Calculated properties

amorphous In-Ga-Zn oxide (In:Ga:Zn = 3:2:1), O atom (bonded to 2 In and 1 Ga at 1.91 to 2.09 Å), defect-free, quenched sample 6 by LAK on r²SCAN geometries (remark: such values missed their lab check; a learned potential made the glass) → C_Q (e²qQ/h) of ¹⁷O 5.30 MHz
gallium zinc oxide (amorphous, 1 Ga per 5 Zn), O atom (neighbours Zn at 1.77 Å (which has 2 O), Zn at 1.91 Å (4 O), Zn at 1.92 Å (4 O); 3.07 Å from the defect) at an O vacancy (charge +2; the missing O was bonded to 1 Ga and 2 Zn; nearest metals Ga at 1.8 Å, Zn at 2.1 Å, Zn at 2.5 Å, Zn at 3.2 Å and Zn at 3.6 Å) by HSE06 on r²SCAN geometries (remark: such values missed their lab check; a learned potential made the glass; the sign means little, as η is near 1) → C_Q (e²qQ/h) of ¹⁷O 3.78 MHz, asymmetry parameter of the nuclear quadrupole interaction 0.96
amorphous In-Ga oxide (In:Ga = 2:1), O atom (bonded to 3 In and 1 Ga; 3.99 Å from the defect) at an O vacancy (charge 0; the missing O was bonded to 4 In; nearest metals In at 1.6 Å, In at 2.2 Å, In at 2.2 Å, In at 2.6 Å and In at 3.6 Å) by r2SCAN meta-GGA (remark: such values missed their lab check; a learned potential made the glass) → C_Q (e²qQ/h) of ¹⁷O -0.95 MHz, asymmetry parameter of the nuclear quadrupole interaction 0.66
amorphous InGaZnO_x (In/Ga/Zn molar ratio 2/1/2), O atom (bonded to 1 In and 2 Ga; 3.56 Å from the defect) at interstitial H (charge +1; as a hydroxyl; nearest metals Ga at 2.5 Å, Ga at 2.5 Å, Zn at 2.6 Å, In at 2.7 Å and In at 2.7 Å) by r2SCAN meta-GGA (remark: such values missed their lab check; a learned potential made the glass; includes a lasting rearrangement of the glass) → C_Q (e²qQ/h) of ¹⁷O 5.52 MHz, asymmetry parameter of the nuclear quadrupole interaction 0.10
amorphous In-Zn oxide (In:Zn = 2:1), O atom (bonded to 1 In and 3 Zn; 3.65 Å from the defect) at two interstitial H from a split H2 (charge 0; as one H on metal and a hydroxyl; the metals nearest to either H are Zn at 1.8 Å, In at 2.0 Å, Zn at 2.5 Å, In at 2.6 Å and In at 2.6 Å) by r2SCAN meta-GGA (remark: such values missed their lab check; a learned potential made the glass) → C_Q (e²qQ/h) of ¹⁷O 2.10 MHz, asymmetry parameter of the nuclear quadrupole interaction 0.45
amorphous Ga-Zn oxide (Ga:Zn = 1:1), O atom (bonded to 2 Ga and 1 Zn; 2.42 Å from the defect) at interstitial H (charge -1; as H on metal; nearest metals Zn at 1.6 Å, Ga at 2.1 Å, Ga at 2.4 Å, Zn at 3.0 Å and Zn at 3.1 Å) by r2SCAN meta-GGA (remark: such values missed their lab check; a learned potential made the glass; usually not the lowest form at this charge) → C_Q (e²qQ/h) of ¹⁷O -4.48 MHz, asymmetry parameter of the nuclear quadrupole interaction 0.82
amorphous InGaZnO4 quenched at 3 K/ps, O atom (bonded to 1 In, 1 Ga and 2 Zn; 3.58 Å from the defect) at interstitial H (charge -1; as H on metal; nearest metals Zn at 1.6 Å, Ga at 1.7 Å, Zn at 3.0 Å, Ga at 3.2 Å and In at 3.3 Å) by LAK on r²SCAN geometries (remark: such values missed their lab check; a learned potential made the glass; usually not the lowest form at this charge; the sign means little, as η is near 1) → C_Q (e²qQ/h) of ¹⁷O 2.83 MHz
amorphous InGaZnO_x (In/Ga/Zn molar ratio 2/3/1), O atom (bonded to 2 In, 1 Ga and 1 Zn; 3.77 Å from the defect) at interstitial H (charge -1; as H on metal; nearest metals Ga at 1.7 Å, In at 2.2 Å, Ga at 2.8 Å, Zn at 2.9 Å and In at 3.0 Å) by HSE06 on r²SCAN geometries (remark: such values missed their lab check; a learned potential made the glass; usually not the lowest form at this charge; includes a lasting rearrangement of the glass) → C_Q (e²qQ/h) of ¹⁷O -2.57 MHz
indium gallium oxide (amorphous, 1 In per 2 Ga), O atom (bonded to 4 In at 2.13 to 2.38 Å), sample 4, generated by quenching, no defect introduced by LAK on r²SCAN geometries (remark: such values missed their lab check; a learned potential made the glass) → C_Q (e²qQ/h) of ¹⁷O 2.68 MHz
amorphous Ga-Zn oxide (Ga:Zn = 2:1), O atom (bonded to 2 Ga and 1 Zn; to 2 Ga and 2 Zn without the defect; 2.99 Å from the defect) at an O vacancy (charge 0; the missing O was bonded to 2 Ga and 1 Zn; nearest metals Ga at 1.4 Å, Ga at 1.6 Å, Zn at 2.4 Å, Ga at 3.1 Å and Ga at 3.3 Å) by LAK on r²SCAN geometries (remark: such values missed their lab check; a learned potential made the glass) → C_Q (e²qQ/h) of ¹⁷O 4.70 MHz
amorphous InGaZnO_x (In/Ga/Zn molar ratio 1/4/1), O atom (bonded to 2 In and 2 Ga; 3.02 Å from the defect) at an O vacancy holding one H (charge +1; as H on metal; the missing O was bonded to 1 In, 2 Ga and 1 Zn; nearest metals Ga at 1.8 Å, In at 2.3 Å, Ga at 2.8 Å, Zn at 2.9 Å and Zn at 3.2 Å) by HSE06 on r²SCAN geometries (remark: such values missed their lab check; a learned potential made the glass; the sign means little, as η is near 1) → C_Q (e²qQ/h) of ¹⁷O -1.76 MHz
amorphous In-Ga-Zn oxide (In:Ga:Zn = 2:1:3), O atom (bonded to 2 In, 1 Ga and 1 Zn; to 1 In, 1 Ga and 1 Zn without the defect; 3.96 Å from the defect) at an O vacancy with one H 2.2 Å away (charge -1; as H on metal; the missing O was bonded to 1 Ga and 2 Zn; the metals nearest to the vacant site are In at 1.6 Å, In at 1.8 Å, Ga at 2.5 Å, Zn at 2.6 Å and Zn at 3.2 Å) by r2SCAN meta-GGA (remark: such values missed their lab check; a learned potential made the glass; the structure isn't a minimum in HSE06; metals trap two of the electrons, and in HSE06 such forms are almost never as stable as charge +1; includes a lasting rearrangement of the glass) → C_Q (e²qQ/h) of ¹⁷O 3.25 MHz, asymmetry parameter of the nuclear quadrupole interaction 0.62